Simulation summary

monoclinic YLa2Mg5 (C2/m), Zr(Y), 1 in 4 by SCAN+rVV10 (remark: doubtful: it includes the strain energy of another functional's geometry) => energy of substitution 0.7 eV
Cu10Sn3 (P63/m), Pb substituting for Sn, 1 in 6 by r2SCAN+SOC (remark: doubtful: it includes the strain energy of another functional's geometry) => energy of substitution 0.8 eV
trigonal MoTaCN (P-3m1), P(C), 1 in 8 by MACE-MPA-0 (machine-learned potential) => energy of substitution -0.1 eV
rhombohedral GeBi2Te4 (R-3m), Na(Ge), 1 in 4 by HSE06 (remark: doubtful: it includes the strain energy of another functional's geometry) => energy of substitution -1.1 eV
Cd3ZnS2Se2 (Cmm2), As substituting for Se, 1 in 8 by PBEsol => energy of substitution 2.1 eV
monoclinic Ta3Zr2Ge4 (P2_1/c), Nb(Ta) (14-fold site), 1 in 12 by r2SCAN+SOC (remark: doubtful: it includes the strain energy of another functional's geometry) => energy of substitution -0.3 eV
orthorhombic Si6CGe5 (C222), Ga(Si) (next to 1 C), 1 in 12 by r2SCAN+rVV10 => energy of substitution 0.1 eV
cubic BiCu3O4 (Pm-3n), S(O), 1 in 16 by SevenNet-l3i5 (machine-learned potential) => energy of substitution 1.8 eV
tetragonal In3Y2La (P4/mmm), Ge(In) (14-fold site), 1 in 12 by PBEsol => energy of substitution 0.0 eV
Pb8Sn2S5Se5 (P-1), In substituting for Sn, 1 in 4 by PBEsol => energy of substitution 0.3 eV
TaCr2 (Fd-3m), Ir substituting for Cr, 1 in 16 by optB86b-vdW (remark: doubtful: it includes the strain energy of another functional's geometry) => energy of substitution -0.6 eV
monoclinic BiNiF5 (C2/c), Pb(Bi), 1 in 4 by vdW-DF2 (remark: not the ground state; doubtful: it includes the strain energy of another functional's geometry) => energy of substitution 0.9 eV
K2PtTe2 (C2/m), Sb substituting for Te, 1 in 14 by PET-OMat-S (machine-learned potential) => energy of substitution 1.0 eV
4H(a)-TaSe2, Sb(Se) (site 3 of 4), 1 in 24 by vdW-DF3-opt2 (remark: doubtful: it includes the strain energy of another functional's geometry) => energy of substitution 2.1 eV
monoclinic Al5Au7 (C2/m), Ag(Au) (next to 4 Al and 9 Au), 1 in 21 by PBEsol => energy of substitution 0.1 eV
chalcopyrite GaCuSe2, Si(Ga), 1 in 8 by r²SCAN => energy of substitution 2.1 eV
tetradymite-type Sb2SeTe2, Ti(Sb), 1 in 14 by rVV10 (remark: doubtful) => energy of substitution -1.3 eV
Sc2InN3 (Pmmm), Al substituting for In, 1 in 4 by rev-vdW-DF2 (remark: doubtful: it includes the strain energy of another functional's geometry) => energy of substitution -2.9 eV
La3Ir8In (R3m), Sn substituting for In, 1 in 4 by HSE06 => energy of substitution 0.0 eV
tetragonal Ca2GeSiN4 (I-4), Bi(Si), 1 in 4 by SevenNet-0 (machine-learned potential) => energy of substitution 5.4 eV
Mg2SiO4 (Fd-3m), Hf substituting for Mg, 1 in 8 by LDA (remark: doubtful: it includes the strain energy of another functional's geometry) => energy of substitution 3.2 eV
monoclinic Ta2Ti2Ge3Si5 (C2), In(Si) (next to 4 Ge, 5 Si, 3 Ta and 2 Ti), 1 in 10 by MS1 (remark: doubtful: it includes the strain energy of another functional's geometry) => energy of substitution 0.9 eV
Zr5Pb3Sb (P63/mcm), In substituting for Pb, 1 in 12 by PET-OMat-S (machine-learned potential) => energy of substitution 0.0 eV
tetragonal Al6Ga2Sr (P4/mmm), Ge(Al) (site 2 of 3), 1 in 24 by WC (remark: doubtful: it includes the strain energy of another functional's geometry) => energy of substitution 0.3 eV